Calculated properties

SevenNet-l3i5 (machine-learned potential) gives B4N2PAs (space group R3m) (+1.6% uniaxial strain along [11-20]) a min. optical phonon freq. at Γ (imag. as negative) of 136.7 cm^-1.

DFT (PBEsol) predicts that vacancy-ordered double perovskite Br₆Rb₂Ti has a formation energy per atom of -1.64 eV per atom. In experiments on it, the formation enthalpy is -1517 kJ/mol.